BaSrTi2O6 (Pm, monoclinic), under an applied pressure of 6 GPa
functional: PBE
cell length a: 3.957 Å
cell parameter along the b axis: 3.931 Å
lattice parameter c: 7.898 Å
density: 5.633 g/cm^3
mean nearest-neighbour (NN) spacing: 2.069 Å
shortest Ba nearest-neighbour distance: 2.766 Å

AgCrAs2O7 (C2, monoclinic)
functional: PBE+U
cell length a: 7.078 Å
cell parameter along the b axis: 8.620 Å
lattice parameter c: 4.788 Å
β angle of the conventional unit cell: 101.4 deg

FeCo3 (P-6m2)
functional: PBE
cell length a: 2.497 Å
lattice parameter c: 8.222 Å
density: 8.704 g/cm^3
mean nearest-neighbour (NN) spacing: 2.479 Å

In2GaSb2Bi (Imm2, orthorhombic)
functional: PBEsol
cell length a: 4.569 Å
cell parameter along the b axis: 4.592 Å
lattice parameter c: 19.25 Å
density: 6.181 g/cm^3
mean nearest-neighbour (NN) spacing: 2.767 Å

ordered In0.5Ga0.5N (P3m1, trigonal), (11-20)-plane biaxial strain: +1.5%
functional: PBEsol
cell length a: 3.383 Å
lattice parameter c: 16.75 Å
density: 6.465 g/cm^3
mean nearest-neighbour (NN) spacing: 2.029 Å
shortest N nearest-neighbour distance: 1.941 Å
maximum first-shell N–neighbour separation r_max: 2.196 Å

NaAgO (I4/mmm, tetragonal), uniaxially strained by -2% along [001]
functional: PBE
cell length a: 9.593 Å
lattice parameter c: 4.599 Å
density: 4.609 g/cm^3
mean nearest-neighbour (NN) spacing: 2.163 Å
shortest Na nearest-neighbour distance: 2.321 Å
maximum first-shell Na–neighbour separation r_max: 2.406 Å
measured: unstrained NaAgO (I4/mmm): a = 9.52, c = 4.617 Å

ordered InP0.5As0.5 (P-4m2, tetragonal), (001)-plane biaxial strain: -0.5%
functional: PBEsol
cell length a: 4.202 Å
lattice parameter c: 6.003 Å
density: 5.256 g/cm^3
mean nearest-neighbour (NN) spacing: 2.568 Å
shortest In nearest-neighbour distance: 2.554 Å
maximum first-shell In–neighbour separation r_max: 2.611 Å

Cr3Sn2O9 (Cc)
functional: PBE+U
cell length a: 7.963 Å
cell parameter along the b axis: 17.02 Å
lattice parameter c: 7.059 Å
β angle of the conventional unit cell: 121.1 deg

MgZnO2 (Cm)
functional: PBE
cell length a: 10.46 Å
cell parameter along the b axis: 6.582 Å
lattice parameter c: 7.725 Å
density: 4.122 g/cm^3
mean nearest-neighbour (NN) spacing: 1.990 Å
β angle of the conventional unit cell: 132.5 deg

SnPtS2Se2 (P3m1, trigonal)
functional: PBE+D3(BJ)
cell length a: 3.706 Å
lattice parameter c: 11.07 Å
density: 6.761 g/cm^3
mean nearest-neighbour (NN) spacing: 2.552 Å

V3CrO8 (Cmmm, orthorhombic), (001)-plane biaxial strain: +1%
functional: PBEsol
cell length a: 6.433 Å
cell parameter along the b axis: 6.458 Å
lattice parameter c: 5.588 Å
density: 4.761 g/cm^3
mean nearest-neighbour (NN) spacing: 1.888 Å
shortest Cr nearest-neighbour distance: 1.926 Å

Bi2Sb2Se3Te3 (Pm), -1.5% biaxial strain in the (001) plane
functional: PBE+D3(BJ)
cell length a: 7.176 Å
cell parameter along the b axis: 4.138 Å
lattice parameter c: 10.29 Å
density: 7.163 g/cm^3
mean nearest-neighbour (NN) spacing: 2.900 Å
shortest Bi nearest-neighbour distance: 2.870 Å

orthorhombic CoSb2, uniaxially strained by +1% along [010]
functional: PBEsol
cell length a: 5.532 Å
cell parameter along the b axis: 6.392 Å
lattice parameter c: 3.343 Å
density: 8.498 g/cm^3
mean nearest-neighbour (NN) spacing: 2.526 Å
shortest Co nearest-neighbour distance: 2.526 Å
measured: unstrained CoSb2 (arsenopyrite, P21/c): density 8.37 g/cm³ (298 K)

Mg2LaNi9 (R-3m, rhombohedral), (0001)-plane biaxial strain: -1%
functional: PBEsol
cell length a: 4.785 Å
lattice parameter c: 23.59 Å
density: 7.621 g/cm^3
mean nearest-neighbour (NN) spacing: 2.479 Å
shortest Ni nearest-neighbour distance: 2.366 Å
maximum first-shell Ni–neighbour separation r_max: 2.449 Å
measured: unstrained Mg2LaNi9 (R-3m): a = 4.924, c = 23.875 Å (single crystal XRD), density 7.11 g/cm³

LaYTa2O8 (C2, monoclinic), (100)-plane biaxial strain: -1.6%
functional: PBEsol
cell length a: 7.035 Å
cell parameter along the b axis: 10.95 Å
lattice parameter c: 5.006 Å
density: 7.908 g/cm^3
mean nearest-neighbour (NN) spacing: 1.976 Å
shortest Ta nearest-neighbour distance: 1.866 Å

TaNbMo2Al12 (Pmmm), +3% biaxial strain in the (001) plane
functional: r2SCAN
cell length a: 3.905 Å
cell parameter along the b axis: 7.890 Å
lattice parameter c: 8.286 Å
density: 5.136 g/cm^3
mean nearest-neighbour (NN) spacing: 2.759 Å
shortest Mo nearest-neighbour distance: 2.696 Å